Calculated properties

* rhombohedral Bi₂MgTe₄ (#166): r²SCAN and r²SCAN+rVV10 static permittivity 40.8
* tetragonal BaCu₄TiO(PO₄)₄ (#90): r2SCAN rms displacement along one axis at 298 K (Ba) 0.098 Å, rms displacement along one axis at 298 K (Cu) 0.088 Å, rms displacement along one axis at 298 K (Ti) 0.070 Å, rms displacement along one axis at 298 K (P) 0.072 Å, rms displacement along one axis at 298 K (O) 0.096 Å
* monoclinic CaP₇ (#14), electrons in the conduction band: r²SCAN+SOC (remark: The undoped crystal's own electrons and holes change the coefficient by 10 μV/K or more up to 10¹⁸ per cm³ at 900 K, and the second set's often at heavier doping and lower temperature too. Those values hang on the gap, and on giving electrons and holes the same relaxation time. r2SCAN usually makes a gap too narrow. HSE06 gives these bands a gap of 1.62 eV) highest power factor over relaxation time (300 K) 6.7 ×10¹⁰ W/(m K² s), highest power factor over relaxation time (600 K) 17 ×10¹⁰ W/(m K² s), highest power factor over relaxation time (900 K) 24 ×10¹⁰ W/(m K² s)
* cubic Au₃TaTe₄ (#215): r²SCAN+rVV10 calculated least direct gap 1.50 eV, calculated band gap with spin-orbit coupling 1.27 eV
* double perovskite Ca₂InSbO₆, at 300 K: r2SCAN median free path (heat carriers) 36 nm, median speed (heat carriers) 3.5 km/s, median lifetime (heat carriers) 8.8 ps
* Cs4Cu3F10 (C2): r²SCAN and HSE06 static permittivity 7.0
* chalcopyrite AgGaSe₂, holes: HSE06+SOC highest power factor over relaxation time (with a coefficient of at least 100 microvolt per K, 300 K) 5.8 ×10¹⁰ W/(m K² s)
* triclinic Nd₂As₄O₉ (#2): r2SCAN vibrational free energy (50 K) 61 meV/atom, vibrational free energy (100 K) 59 meV/atom, vibrational free energy (200 K) 47 meV/atom, vibrational free energy (298 K) 26 meV/atom, vibrational free energy (600 K) -72 meV/atom, vibrational free energy (1000 K) -259 meV/atom